Simulation summary

According to DFT-r2SCAN, As substituting for Si in YRh4Si2 in P42/mnm (1 in 8) has a substitution energy of 0.4 eV.

According to r2SCAN+D3(BJ), sulfur-site phosphorus (site 6 of 6) in SnNbS3Se in P3m1 (on 1 of 18 sublattice sites) has a substitution energy of 1.4 eV.

At the DFT-PBEsol level, molybdenum-site silver in D019 Ir3Mo (on 1 of 6 sublattice sites) shows a substitution energy of 2.6 eV.

According to BEEF-vdW, Ni substituting for Zn (site 1 of 3) in Sr2Pt3Zn4In in C222 (1 in 12) (remark: doubtful: it includes the strain energy of another functional's geometry) has a substitution energy of 1.0 eV.

According to r2SCAN+D3(BJ)-ATM, Cu substituting for Ag in NbAgIn2 in P4/mmm (1 in 8) has a substitution energy of 0.1 eV.

According to DFT-PBEsol, Er substituting for W in hexagonal WSi2 in P6222 (1 in 9) has a substitution energy of 0.6 eV.

According to rVV10, sulfur-site arsenic in BiAgSBr2 in Cmcm (on 1 of 6 sublattice sites) (remark: doubtful) has a substitution energy of 1.4 eV.

At the r2SCAN+rVV10 level, bismuth-site cadmium in Pt2Bi2O7 pyrochlore (on 1 of 8 sublattice sites) shows a substitution energy of -0.4 eV.

At the DFT-HSE06 level, Re substituting for Nb in fergusonite LaNbO4 in C2/c (1 in 4) shows a substitution energy of 5.4 eV.

At the DFT-PBEsol level, germanium-site silicon (site 4 of 4) in yttrium iron germanide (Y3Fe2Ge7) in P2/m (on 1 of 14 sublattice sites) shows a substitution energy of -0.2 eV.

At the DFT-PBEsol level, iron-site nickel in Sc-Fe-Ir compound Sc2Fe3Ir in R-3m (on 1 of 12 sublattice sites) shows a substitution energy of -0.2 eV.

According to DFT-HSE06, potassium-site zirconium in rhombohedral NbKO3 in R3m (on 1 of 7 sublattice sites) (remark: doubtful: it includes the strain energy of another functional's geometry) has a substitution energy of 0.3 eV.

According to DFT-PBEsol, nickel-site platinum in Y-Ni-Sn compound Y12Ni6Sn in Im-3 (on 1 of 12 sublattice sites) has a substitution energy of -1.5 eV.

At the MACE-MPA-0+D3(BJ) (machine-learned potential) level, silver-site platinum in AgC4N3 in Ima2 (on 1 of 6 sublattice sites) shows a substitution energy of 1.4 eV.

According to DFT-PBEsol, barium-site lanthanum in BaSbAs in P21/m (on 1 of 8 sublattice sites) has a substitution energy of -0.4 eV.

At the r2SCAN+D3(BJ) level, Rh substituting for Sr (10-fold site) in Sr3V2O8 in R-3m (1 in 6) shows a substitution energy of 8.8 eV.

At the DFT-r2SCAN level, zinc-site boron in zinc gallium selenide (Zn3Ga2Se6) in R3 (on 1 of 9 sublattice sites) shows a substitution energy of 3.5 eV.

At the r2SCAN+SOC level, phosphorus-site silicon (8-fold site) in tungsten phosphide (WP2) in C2/m (on 1 of 24 sublattice sites) (remark: doubtful: it includes the strain energy of another functional's geometry) shows a substitution energy of 0.2 eV.

At the DFT-PBEsol level, cadmium-site aluminum in magnesium cadmium mercury telluride (MgCdHg2Te4) in R3m (on 1 of 4 sublattice sites) (remark: doubtful) shows a substitution energy of 0.6 eV.

At the DFT-PBEsol level, oxygen-site chlorine (next to 3 Lu) in yttrium lutetium scandium oxide (Y2LuScO6) in P-6m2 (on 1 of 18 sublattice sites) shows a substitution energy of 5.7 eV.

At the DFT-HSE06 level, germanium-site aluminum in cobalt nickel germanide (CoNiGe4) in Fmmm (on 1 of 16 sublattice sites) shows a substitution energy of -0.8 eV.

According to DFT-PBEsol, nitrogen-site germanium (next to 3 Ca, 2 Hf and 1 Zr) in calcium hafnium zirconium nitride (Ca3HfZr2N6) in C2/m (on 1 of 18 sublattice sites) has a substitution energy of 5.9 eV.

At the SevenNet-0 (machine-learned potential) level, oxygen-site fluorine (4-fold site) in ferroelectric orthorhombic HfO2 (on 1 of 16 sublattice sites) shows a substitution energy of 1.4 eV.

At the MACE-MPA-0 (machine-learned potential) level, Ag substituting for Al in AlB2 in P6/mmm (1 in 24) shows a substitution energy of 2.2 eV.

According to r2SCAN+D3(BJ)-ATM, tellurium-site sulfur in Zn4Se3Te in Pmm2 (on 1 of 4 sublattice sites) has a substitution energy of -0.8 eV.

According to mBEEF, selenium-site iodine (site 1 of 3) in magnesium cadmium selenide (Mg2Cd3Se5) in I-4m2 (on 1 of 25 sublattice sites) (remark: doubtful: it includes the strain energy of another functional's geometry) has a substitution energy of 1.4 eV.

At the SOGGA level, titanium-site zirconium in gamma AlTi (on 1 of 16 sublattice sites) shows a substitution energy of 0.0 eV.

At the r2SCAN+rVV10 level, titanium-site zinc in tetragonal TiSrO3 in I4/mcm (on 1 of 8 sublattice sites) shows a substitution energy of 9.3 eV.

According to r2SCAN+SOC, indium-site lead (site 3 of 4) in La-Y-In compound LaY2In9 in P4/mmm (on 1 of 18 sublattice sites) (remark: doubtful: it includes the strain energy of another functional's geometry) has a substitution energy of 0.3 eV.

According to DFT-PBEsol, cobalt-site gold (16-fold site) in Zr-Co compound ZrCo5 in F-43m (on 1 of 20 sublattice sites) has a substitution energy of -0.5 eV.

According to r2SCAN+D3(BJ), hafnium-site tantalum (site 2 of 4) in Hf-Ti-In compound Hf9TiIn2 in P4/mmm (on 1 of 18 sublattice sites) has a substitution energy of 0.5 eV.

According to r2SCAN+D3(BJ), silver-site niobium in stannite SnZnAg2S4 (on 1 of 10 sublattice sites) (remark: doubtful) has a substitution energy of 0.6 eV.